the F–Co pair (neutral atoms, isolated) (lowest electronic state found, the interaction energy over the bare nuclei's repulsion) was studied in scalar-relativistic r²SCAN (remark: not checked against measurements; r2SCAN's free Co atom has a configuration that isn't the lowest in CCSD(T)), where its screening function (1.3 Å apart) equals 0.000255, its screening function (1.4 Å apart) equals -0.000809 and its screening function (1.5 Å apart) equals -0.00154.

A pair made of interstitial Si and substitutional In in silicon-I (charge 0, spin 1/2, about Cs symmetry, nucleus: Si with 4 Si at 2.35 to 2.37 Å, 2.8 Å from the atom with the most spin) was studied in DFT-HSE06 (remark: probably depends on the cell's size; the isotropic part lacks core polarization), where its principal ²⁹Si hyperfine value (smallest in size) equals -87.0 MHz, its principal ²⁹Si hyperfine value (middle in size) equals -87.7 MHz and its principal ²⁹Si hyperfine value (largest in size) equals -87.9 MHz.

Within r²SCAN + T-matrix and Boltzmann transport, Nb at the Si position in beta-silicon nitride (charge +1, no free-carrier scattering, averaged over directions) (remark: this method missed its lab check on dopants that give free carriers; the defect's scattering is probably a little low; may not be converged in the phonon mesh; this method makes the pure crystal's conductivity far too high; a defect's relative effect may be much too large) is found to have a threshold defect concentration (lowering the lattice thermal conductivity at 300 K by 10%) of 3e+18 cm⁻³ and a threshold defect concentration (lowering the lattice thermal conductivity at 300 K by 50%) of 4.7e+19 cm⁻³.

H at the O position in wurtzite beryllium oxide (space group P6$_{3}$mc, #186) (charge -1, H relaxed off the site, like an interstitial beside a vacancy, no free-carrier scattering, averaged over directions) was studied in HSE06 (partly with r²SCAN force constants) + T-matrix and Boltzmann transport (remark: the same calculation in r2SCAN missed its lab check on dopants that give free carriers; the defect's scattering is probably a little low), where its threshold defect concentration (lowering the lattice thermal conductivity at 300 K by 10%) equals 6.4e+18 cm⁻³ and its threshold defect concentration (lowering the lattice thermal conductivity at 300 K by 50%) equals 7.3e+19 cm⁻³.

cleavage of hydrogen from surface-bound SiH$_{3}$F, with SiH$_{2}$F and H both staying adsorbed, on Mo$_{3}$Si(110) terminated by silicon was studied in r²SCAN+rVV10//rev-vdW-DF2 (remark: the same calculation in rev-vdW-DF2 missed its lab check; no saddle was found on the path; the top lies below the separated reactants or products), where its energy of the proposed path's top above the adsorbed reactant equals 0.25 eV and its energy of the proposed path's top relative to the gas-phase reactant equals -1.47 eV.

Within DFT-r2SCAN, an O atom (bonded to 1 In, 1 Ga and 2 Zn; to 1 Ga and 2 Zn without the defect; 3.95 Å from the defect) at an O vacancy holding one H (charge -1; as H on metal; the missing O was bonded to 3 Ga; nearest metals Ga at 1.9 Å, Ga at 2.4 Å, Ga at 2.5 Å, Ga at 2.7 Å and Zn at 3.4 Å) in a-InGaZnO$_{4}$ cooled at a rate of 3 × 10¹² K/s (remark: such values missed their lab check; a learned potential made the glass; it may ionize in a larger cell; metals trap two of the electrons, and in HSE06 such forms are almost never as stable as charge +1; the sign means little, as η is near 1) is found to have a quadrupole coupling C_Q of ¹⁷O of -2.13 MHz and a field-gradient asymmetry η of 0.91.

F at the Si position in B20 ruthenium monosilicide (with the pure elements as reservoirs) was studied in rev-vdW-DF2 with HSE06 band edges (remark: an unsure finite-size correction; not checked against measurements), where its formation energy with Fermi level in mid gap equals 1.70 eV and its most stable charge with Fermi level in mid gap equals 1 e.

an anatase cell of 8 TiO$_{2}$ units with 4 of its titanium atoms replaced by tin (one quasi-random cell, stress-free) was studied in r²SCAN+rVV10 (remark: this method missed its lab check; these methods wrongly put other TiO2 phases below rutile), where its energy relative to the rutile phase equals 142.2 meV per formula unit.

Co on Al's site in wurtzite AlN (space group P63mc) was studied in r²SCAN with HSE06 band edges (remark: this method missed its lab check), where its highest stable charge equals 2 e.

Within PBE0-D3(BJ)/SMD//B3LYP-D4, the ethylenediamine-assisted reaction Si(OSiH$_{3}$)$_{2}$F-OSiH$_{3}$ + H2O (aq, Si-O cleavage, SiO$_{2}$ cluster model) (3 further explicit waters, etchant at 1 mol/L, associative path) (remark: this method missed its lab check; in ωB97M-V/SMD it lies below a neighboring minimum, so is no barrier from that side) is found to have a Gibbs energy of the second transition state relative to the separated reactants (H transfer, 25 °C) of 6.7 kJ/mol.

Within rev-vdW-DF2//r²SCAN+rVV10, the etch step H(g) → H (on its neighbour O), with none of the surface's bonds parted (the first reaction of H• near the Si-O back bond of (*O)2(*S)SiF; S in place of one of the site's O neighbours) on hydroxylated (101) surface of α-cristobalite SiO$_{2}$ with 4.9 single silanol groups nm⁻² (1.63 nm² cell) (remark: r2SCAN+rVV10 missed its lab check on barriers; another bond may react more easily; semilocal DFT tends to lower or remove radicals' barriers) is found to have an activation barrier (from the adsorbed state) of 1.20 eV, a transition-state energy (relative to the separated reactants) of 1.12 eV, a reverse barrier of 0.60 eV and an overall barrier (largest rise from any state to a later one) of 1.20 eV.

Within PBEsol (partly with r²SCAN force constants) + T-matrix and Boltzmann transport, interstitial H in ZB gallium arsenide (charge -1, no free-carrier scattering, 1e20 defects/cm³) (remark: the same calculation in r2SCAN missed its lab check on dopants that give free carriers; the defect's scattering is probably a little low; from a small supercell, whose images affect the defect strongly) is found to have a mean phonon-defect scattering rate (0.5 THz) of 0.056 ns⁻¹, a mean phonon-defect scattering rate (1 THz) of 2.1 ns⁻¹, a mean phonon-defect scattering rate (1.5 THz) of 91 ns⁻¹, a mean phonon-defect scattering rate (2 THz) of 54 ns⁻¹, a mean phonon-defect scattering rate (3 THz) of 36 ns⁻¹ and a mean phonon-defect scattering rate (4 THz) of 81 ns⁻¹.

Within ωB97M-V//ωB97X-D3(BJ), the gas-phase reaction HfCp2Cl2 + SiH(NH2)3 → HfHCp2Cl + SiCl(NH2)3 (second reactant: a molecular model of a hydride on nitride; surface modeled: silicon nitride) (remark: not checked against measurements) is found to have an activation enthalpy at 298 K (from separated reactants, singlet path) of 76.4 kJ/mol.

Within RPBE//rev-vdW-DF2, cleavage of hydrogen from surface-bound SiH$_{3}$, with SiH$_{2}$ and H both staying adsorbed, on TaSi$_{2}$(10$\bar{1}$2) terminated by silicon (remark: not checked against measurements) is found to have a reaction energy (each species adsorbed separately) of -0.24 eV.

Within ωB97X-D3(BJ), gaseous V(OH)Cl4 is found to have a dipole moment of 2.01 D.

the gas-phase reaction Mo(C6H6)(CO)3 → Mo(CO)3 + C6H6 was studied in a collision-limit estimate on PBE0-D3(BJ) with Lindemann falloff (remark: not checked against measurements), where its log10 of an upper bound on the rate constant in s⁻¹ (300 °C, in 100 Pa of N2) equals -4.1.

Within DFT-r2SCAN, hcp-Ru symmetric tilt GB, GB plane (30$\bar{3}$1), tilt axis [1$\bar{2}$10] (remark: a lower structure may exist; may depend on the cell's size) is found to have a radius of the largest interstitial hole, to the nearest nucleus of 2.12 Å.

Within DFT-r2SCAN, the (112) twin boundary in C54 TiSi2 (with a the shortest axis and c the longest) (remark: not checked against measurements) is found to have a work of separation of 3.09 J/m².

Within PBE0-D3(BJ)/SMD//B3LYP-D4, the aqueous reaction HF + H4O6Si2 (SMILES O[Si]1(O)O[Si](O)(O)O1) → Si(OH)3(OSiF(OH)2) (undissociated molecules at 1 mol/L in pure water, no explicit solvent) (remark: checked against only a few measurements; the continuum hydrates HF too weakly) is found to have a Gibbs energy of reaction at 25 °C of -108.5 kJ/mol.

Within B3LYP-D4/C-PCM with 12 explicit outer waters, aqueous N2H6²⁺ (singlet, protonated at amine N ×2; ligand, in any protonation state: hydrazine) is found to have a mean number of hydrogen bonds donated to the outer waters of 6 and a mean number of hydrogen bonds accepted from the outer waters of 0.0.

Within DFT-HSE06, free-standing 2H-WSe$_{2}$ monolayer with an adsorbed Ru atom (remark: the same atoms are lower as another defect; such values missed their lab check) is found to have a transition level above valence band (+1/0) of 0.70 eV, a transition level below conduction band (+1/0) of 1.37 eV, a transition level relative to the vacuum level (+1/0) of -4.77 eV, a transition level above valence band (0/-1) of 1.90 eV, a transition level below conduction band (0/-1) of 0.17 eV and a transition level relative to the vacuum level (0/-1) of -3.57 eV.

Within r²SCAN+rVV10//rev-vdW-DF2, CCHCHCHC* → CHCHC* + CHC* on Al-terminated Al$_{3}$Ti(110) (remark: the same calculation in rev-vdW-DF2 missed its lab check) is found to have an activation barrier from the adsorbed reactant of 1.29 eV.

A Ga atom (neighbours O at 1.86, 1.89, 1.90 and 1.95 Å; nearest metal Ga at 2.90 Å; 2.39 Å from the defect) at an O vacancy holding one H (charge 0; as H on metal; the missing O was bonded to 1 In and 3 Ga; nearest metals Ga at 1.8 Å, Ga at 2.0 Å, Ga at 2.4 Å, In at 2.5 Å and Ga at 3.3 Å) in amorphous In-Ga-Zn oxide (In:Ga:Zn = 1:4:1) was studied in LAK on r²SCAN geometries (remark: not checked against measurements; a learned potential made the glass; the isotropic part lacks core polarization; this form is never the stable one in HSE06), where its isotropic ⁶⁹Ga hyperfine coupling equals 302 MHz, its principal ⁶⁹Ga hyperfine value (smallest in size) equals 273 MHz, its principal ⁶⁹Ga hyperfine value (middle in size) equals 277 MHz and its principal ⁶⁹Ga hyperfine value (largest in size) equals 356 MHz.

A Zn atom (neighbours O at 1.99, 2.00 and 2.04 Å; H at 1.66 Å; nearest metal Zn at 2.97 Å; 1.66 Å from the defect) at interstitial H (charge -1; as H on metal; nearest metals Zn at 1.7 Å, Zn at 1.7 Å, In at 2.7 Å, In at 3.0 Å and Zn at 3.0 Å) in amorphous oxide of In and Zn in the atomic ratio 1:5 was studied in LAK on r²SCAN geometries (remark: such values missed their lab check; a learned potential made the glass; usually not the lowest form at this charge), where its quadrupole coupling C_Q of ⁶⁷Zn equals -18.5 MHz and its field-gradient asymmetry η equals 0.49.

atomic Cl adsorbed on bare θ-TaN(0001), ending in Ta (coverage 1.12 per nm²) was studied in r²SCAN+rVV10 (remark: the surface is metastable, as it has a lower form), where its deformation energy of the surface equals 0.13 eV, its interaction energy of the deformed adsorbate and surface equals -5.46 eV, its nonlocal dispersion term of the adsorption energy equals -0.20 eV, its zero-point energy change on adsorption equals 0.04 eV and its highest harmonic wavenumber of the adsorbate equals 301 cm-1.

An In atom (bonded to 2 C, and to 2 Ni of the surface) of intact adsorbed InMe3 on clean NiSi(010) (Pnma setting, b the shortest axis) (coverage 0.89 per nm²) was studied in r²SCAN+rVV10 (remark: the thin slab distorts; the surface is metastable, as it has a lower form; partly dissociated, with a bond stretched by over 18%; at best metastable, as a reacted form is lower), where its shortest bond length In-C equals 2.16 Å, its longest bond length In-C equals 2.19 Å, its shortest bond length In-Ni (to the surface) equals 2.67 Å, its longest bond length In-Ni (to the surface) equals 2.72 Å and its height above the adsorbate-free surface's top heavy atom equals 2.3 Å.

A vacancy of Ga in beta-Ga2O3 (space group C2/m) (charge +2, spin 3/2, on the Ga site with 4 O at a mean 1.84 Å, about C1 symmetry, nucleus: Ga with 6 O at 1.85 to 2.22 Å, part of the defect, 3.5 Å from the atom with the most spin) was studied in DD-PBE0 on HSE06 geometries (remark: a lower, rearranged state exists; the state is in doubt; the ground state is unsure), where its quadrupole coupling eQVzz/h of ⁶⁹Ga equals 34.1 MHz and its net spin on the atom (in its Voronoi cell) equals -0.013 electrons.

gaseous BCl3(NH3) (name: amminetrichloroboron) was studied in ωB97X-D3(BJ), where its zero-point energy equals 1.335 eV, its lowest harmonic wavenumber equals 205 cm-1 and its highest harmonic wavenumber equals 3581 cm-1.

Within ωB97X-D3(BJ), gaseous SnMe(OH) (name: hydroxo(methyl)tin) is found to have a Hirshfeld charge on the Sn atom of 0.42 e, a Hirshfeld charge on the methyl ligand of -0.16 e and a Hirshfeld charge on the hydroxo ligand of -0.25 e.

Within LAK on r²SCAN geometries, an O atom (bonded to 3 In; 3.35 Å from the defect) at interstitial H (charge -1; as H on metal; nearest metals In at 1.7 Å, In at 2.2 Å, Zn at 2.3 Å, Zn at 3.4 Å and In at 3.5 Å) in amorphous In-Ga-Zn oxide (In:Ga:Zn = 10:1:1) (remark: such values missed their lab check; a learned potential made the glass; usually not the lowest form at this charge; includes a lasting rearrangement of the glass) is found to have a quadrupole coupling C_Q of ¹⁷O of 5.68 MHz.

Within ωB97M-V//ωB97X-D3(BJ), the reaction GaCl$_{2}$(NC$_{4}$H$_{8}$)(g) → GaCl$_{2}$(g) + NC$_{4}$H$_{8}$(g) (ligand: pyrrolidino) (remark: not checked against measurements) is found to have a bond dissociation energy at 0 K of 3.07 eV.

the gas-phase reaction TiCp2Me2 + H2 → TiCpHMe2 + CpH was studied in PBE0-D3(BJ) (remark: not checked against measurements), where its activation enthalpy at 298 K (one step, from separated reactants) equals 197.2 kJ/mol and its activation entropy at 298 K and 1 bar (one step, from separated reactants) equals -89 J/(mol K).